First-principles data

| Crystal | Case | Method | Remark | Adsorption energy before reaction (negative if bound) [eV] |
|---|---|---|---|---|
| α-quartz SiO2(0001) with 9.7 F per nm² | etch step (*O)SiF3 + CH3F(g) → *OCH3 + SiF4(g) (CH3F breaking the last Si-O back bond; once the site has reacted with 1 HF), 1.44 nm² cell | RPBE//r2SCAN+rVV10 | not checked against measurements | 0.04 |